We ran HSE06 on a (110)-oriented surface of chalcopyrite Ga$_{0.5}$Al$_{0.5}$As (6.0 Å film) and found that its CBM depth below vacuum is 4.74 eV.
When Ta substituting for Zr in Hf3Zr2CN4 [I4/mmm] (1 in 10) is calculated with optPBE-vdW (remark: doubtful: it includes the strain energy of another functional's geometry), the energy of substitution is 1.58 eV.
We ran HSE06 on monoclinic CdHg$_{4}$Mg$_{2}$Te$_{7}$ [Cm] and found that its calculated maximum bandgap in the neighbourhood of the Fermi energy is 0.581 eV and its calculated energy gap between occupied and unoccupied states is 0.581 eV.
We ran HSE06 on rhombohedral Cd$_{3}$In$_{2}$O$_{6}$ [R3m] and found that its calculated maximum bandgap in the neighbourhood of the Fermi energy is 1.411 eV and its calculated energy gap between occupied and unoccupied states is 1.411 eV.
When Ge substituting for As (site 2 of 3) in In5PAs3Sb [C2] (1 in 9) is calculated with HSE06, the energy of substitution is 1.66 eV.
When a (001)-oriented surface of monoclinic GaLa$_{2}$N$_{3}$ [C2/c] (5.9 Å film) is calculated with MS-B86bl, the E$_{vac}$ − E$_{VBM}$ is 3.56 eV.
When tetragonal AlCSc$_{2}$Zr [P4/mmm] is calculated with r2SCAN, the unit cell dimension a is 4.480 Å, the c is 4.550 Å, the crystal density is 4.003 g/cm^3, the nearest-neighbor distance averaged over all atoms is 2.432 Å and the average bond length from C to its 6 closest atoms is 2.252 Å.
When a (001)-oriented surface of NaCl-type GdP (11.3 Å film) is calculated with r2SCAN, the γ$_{surf}$ is 0.79 J/m2.
We ran BEEF-vdW on a neutral missing bismuth atom (v$_{\mathrm{Bi}}$) in monoclinic AuBiO$_{2}$ [C2/m] (32-atom cell, from the pure elements) (remark: doubtful: it includes the strain energy of another functional's geometry) and found that its E$_{form}$ is 4.16 eV.
When a (110)-oriented surface of tetragonal CoCuPt$_{2}$ [P4/mmm] (7.6 Å film) is calculated with EAM (force field), the γ$_{surf}$ is 2.51 J/m2.
When orthorhombic Al$_{3}$Ir$_{2}$La [Cmcm] is calculated with r²SCAN+D3(BJ)-ATM, the formation energy is -0.92 eV atom⁻¹.
When a (001)-oriented surface of alpha-PbCl2-type F$_{2}$Mn (13.7 Å film) is calculated with r2SCAN (remark: not the ground state), the maximum atom-resolved spin moment is 4.415 Bohr magnetons.
When a (100)-oriented surface of CrB-type BNb (9.8 Å film) is calculated with r2SCAN, the γ$_{surf}$ is 4.01 J/m2.
When trigonal PtY$_{3}$Zn$_{2}$ [P$\bar{3}$m1] is calculated with mBEEF, the DOS within ~0.4 eV of E$_{F}$ is 0.557 states/eV per atom.
We ran r2SCAN on Pb substituting for Ga in RhCoZnGa [F-43m] (1 in 8) and found that its DOS within ~0.4 eV of E$_{F}$ is 0.445 states/eV per atom.
We ran HSE06 on a free-standing 2D crystal of AsO$_{2}$ and found that its CBM depth below vacuum is 4.44 eV.
We ran PBEsol+SOC on tetragonal Ir$_{4}$Mn [I4/m] (remark: not the ground state) and found that its DOS within ~0.2 eV of E$_{F}$ is 1.004 states/eV per atom, its maximum atom-resolved spin moment is 2.745 Bohr magnetons and its largest orbital moment magnitude on any atom is 0.136 Bohr magnetons.
We ran r²SCAN+rVV10 on zinc-site calcium (Ca$_{\mathrm{Zn}}$) in tetragonal Cu$_{2}$GeTe$_{4}$Zn [I$\bar{4}$] (1 in 4) (remark: doubtful: it includes the strain energy of another functional's geometry) and found that its energy of substitution is -1.22 eV.
We ran r2SCAN on the (110) surface of Zr5VRu4 [P4/mmm] (9.1 Å film) (remark: doubtful) and found that its WF is 4.22 eV.
When the (001) surface of CsAgCl2 [Cmcm] (11.1 Å film) is calculated with PBEsol, the E$_{vac}$ − E$_{VBM}$ is 5.45 eV.
When V3Cr2W3 [Fmmm] is calculated with r2SCAN, the average volume per atom is 13.8 Å^3/atom.
When Y6Zn5Al [Cmmm] is calculated with PBEsol, the calculated E$_{gap}$ is 0.00 eV.
When rhombohedral Ca$_{2}$HgI$_{4}$ [R$\bar{3}$m] is calculated with rVV10, the lowest zone-center optical phonon frequency (negative if imaginary) is 18.90 cm^-1.
When a (10$\bar{1}$0)-oriented surface of trigonal AgGa$_{2}$Pd$_{2}$Sc [P$\bar{3}$m1] (7.6 Å film) is calculated with r2SCAN, the γ$_{surf}$ is 1.40 J/m2.